Computed values

Q: What does LAK + Boltzmann transport with a constant relaxation time give for BaCd (Pm-3m) (r2SCAN structure) (remark: the same calculation in r2SCAN missed its lab check on Hall coefficients for a constant mean free path)?
A: The ordinary weak-field Hall coefficient at 295 K (negative if electron-like) is -0.103 ×10⁻¹⁰ m³/C.

Task: estimate the r2SCAN + Boltzmann transport with a constant mean free path result for Zr<sub>2</sub>Ni<sub>12</sub>P<sub>7</sub> (P-6) (r2SCAN structure) (remark: this method missed its lab check; the mean Hall coefficient's sign depends on the scattering that is assumed; the bands' parts of the mean Hall coefficient nearly cancel, so unequal scattering could change even its sign; so anisotropic that a polycrystal's value can lie far from the mean).
Answer: ordinary weak-field Hall coefficient at 295 K (negative if electron-like) (field along a) 4.58 ×10⁻¹⁰ m³/C, ordinary weak-field Hall coefficient at 295 K (negative if electron-like) (field along c) -17.4 ×10⁻¹⁰ m³/C and ordinary weak-field Hall coefficient at 295 K (negative if electron-like) (averaged over directions) -2.73 ×10⁻¹⁰ m³/C

Q: What does HSE06 + Boltzmann transport with a constant mean free path give for PtPb<sub>2</sub> (I4/mcm) (r2SCAN structure) (remark: the same calculation in r2SCAN missed its lab check; the mean Hall coefficient's sign depends on the scattering that is assumed)?
A: The ordinary weak-field Hall coefficient at 295 K (negative if electron-like) (field along a) is -0.236 ×10⁻¹⁰ m³/C, the ordinary weak-field Hall coefficient at 295 K (negative if electron-like) (field along c) is -0.411 ×10⁻¹⁰ m³/C and the ordinary weak-field Hall coefficient at 295 K (negative if electron-like) (averaged over directions) is -0.295 ×10⁻¹⁰ m³/C.

Task: estimate the HSE06 + Boltzmann transport with a constant mean free path result for SrHg (Pm-3m) (r2SCAN structure) (remark: the same calculation in r2SCAN missed its lab check).
Answer: ordinary weak-field Hall coefficient at 295 K (negative if electron-like) 0.577 ×10⁻¹⁰ m³/C